Calculated properties

crystal  symmetry  system  method  remark  surface energy [J/m²]
La3Ni4Si2  C2/m, no. 12  (010) slab, 8.0 Å thick  DFT-PBEsol  -  1.5
CaZrNi2Sb2  R3m, no. 160  (11-20) slab, 6.5 Å thick  DFT (LDA)  doubtful: it includes the strain energy of another functional's geometry  1.5
MoFePtNi  I-4m2, no. 119  (100) slab, 3.6 Å thick  DFT-PBEsol  -  2.7
Zr2CoNi  P2_1/m, no. 11  (100) slab, 9.8 Å thick  PET-OMat-S (machine-learned potential)  -  1.3
AgH3NBr  P2_1/m, no. 11  (010) slab, 5.9 Å thick  DFT-HSE06  -  0.1
ZrPdNiSn  F-43m, no. 216  (110) slab, 4.5 Å thick  DFT-HSE06  doubtful: it includes the strain energy of another functional's geometry  1.5
InGaAl3P5  R3m  (11-20) surface, 5.9 Å film  LAK  doubtful: it includes the strain energy of another functional's geometry  1.0
MgCdSSe  Cm, no. 8  (010) slab, 6.3 Å thick  r2SCAN+D4  -  0.6
Tl2Cu2GeTe4  Fmm2  (110) surface, 8.3 Å film  DFT-PBEsol  -  0.2
CoCu2  P-6m2, no. 187  (11-20) slab, 6.2 Å thick  DFT-PBEsol  -  2.2
Mg3Sc4Rh  P4/mmm, no. 123  (110) slab, 11.5 Å thick  DFT-HSE06  doubtful: it includes the strain energy of another functional's geometry  1.2
In4PAs2Sb  I-42m  (100) surface, 15.4 Å film  DFT-r2SCAN  -  1.0